Computed values

- rhombohedral KTlO2 (11-20) in R-3m, film 3.4 angstroms in thickness: GGA-PBEsol ionization energy 4.57 eV